Calculated properties

crystal	system	method	remark	result
thermal ALD of IrSi on Si-terminated IrSi(011) (axes b < a < c) from Ir(acac)(CO)2, then SiH3N(CH3)2	doses: 10 Pa for 2 s then 100 Pa for 10 s, with 5 s purges, acac: acetylacetonate	a mean-field microkinetic model on r²SCAN+rVV10//rev-vdW-DF2 (worse than guessing on published processes)	this model missed its lab check; growth from the precursor alone may be false; the precursor already loosens a ligand as it lands; the model has no sink for the precursor's carbon, so any that stays limits growth; saturation is unsure, as dense layers rebuild the surface; self-limited growth, off the film's composition, with solid SiO2 favoured	net Ir gain per ALD cycle at a substrate temperature of 300 °C 0.91 atoms/nm²; net Si gain per ALD cycle at a substrate temperature of 300 °C 1.5 atoms/nm²
N2H4-based thermal ALD of iridium on Ir(100) from the acetylacetonate precursor Ir(C2H4)2(acac)	doses: 10 Pa for 2 s then 100 Pa for 10 s, with 5 s purges, acac: acetylacetonate	a mean-field microkinetic model on rev-vdW-DF2 (worse than guessing on published processes)	this model missed its lab check; the precursor already loosens a ligand as it lands; the model has no sink for the precursor's carbon, so any that stays limits growth; saturation is unsure, as dense layers rebuild the surface; self-limited growth	net Ir gain per ALD cycle at a substrate temperature of 400 °C 1.3 atoms/nm²